Calculated properties

scattering in proportion to the density of states in r²SCAN with spin-orbit coupling run on InSbSi2Te6 (R3), temperature: 300, doping: 20 finished: thermoelectric power for 10²⁰ electrons/cm³ at 300 K assuming a relaxation time inversely proportional to the density of states = -93 μV/K, p-type Seebeck coefficient S (10²⁰ cm⁻³, 300 K, DOS-proportional scattering) = 160 μV/K
scattering in proportion to the density of states in r²SCAN with spin-orbit coupling run on CaAl2Si2-type Cd2BaAs2 (P-3m1), temperature: 300, doping: 20 finished: thermoelectric power for 10²⁰ electrons/cm³ at 300 K assuming a relaxation time inversely proportional to the density of states = -26 μV/K, p-type Seebeck coefficient S (10²⁰ cm⁻³, 300 K, DOS-proportional scattering) = 44 μV/K
scattering in proportion to the density of states in r²SCAN with spin-orbit coupling run on Cu3Er3Sb4 (I-43d), temperature: 300, doping: 20 finished: thermoelectric power for 10²⁰ electrons/cm³ at 300 K assuming a relaxation time inversely proportional to the density of states = -23 μV/K, p-type Seebeck coefficient S (10²⁰ cm⁻³, 300 K, DOS-proportional scattering) = 128 μV/K
scattering in proportion to the density of states in r²SCAN with spin-orbit coupling run on ScAsTe (Pnma), temperature: 300, doping: 20 finished: thermoelectric power for 10²⁰ electrons/cm³ at 300 K assuming a relaxation time inversely proportional to the density of states = -64 μV/K, p-type Seebeck coefficient S (10²⁰ cm⁻³, 300 K, DOS-proportional scattering) = 85 μV/K
scattering in proportion to the density of states in r²SCAN with spin-orbit coupling run on ZnBa2As2 (Ibam), temperature: 300, doping: 20 finished: thermoelectric power for 10²⁰ electrons/cm³ at 300 K assuming a relaxation time inversely proportional to the density of states = -25 μV/K, p-type Seebeck coefficient S (10²⁰ cm⁻³, 300 K, DOS-proportional scattering) = 161 μV/K